DFT results

SrAlInGe2O8 (P3) was studied in rev-vdW-DF2 (remark: doubtful: it includes the strain energy of another functional's geometry), where its enthalpy of mixing ΔH_mix from the P3̄ end members SrAl₂Ge₂O₈ and SrIn₂Ge₂O₈ equals 24.04 meV/atom.